Calculated properties

According to SCAN+rVV10, neutral interstitial xenon in Au1 Ca2 Ge4 Ir3 (No. 115) (30-site supercell) has a D(E) averaged from about 0.4 eV below to about 0.4 eV above E_F of 0.408 states/eV per atom.